DFT results

r2SCAN gives a neutral Sb vacancy (site 1 of 6) in In5Ga2AsSb6 (space group Cm) (42-atom cell) a calculated E_gap (HOMO-LUMO) of 0.000 eV.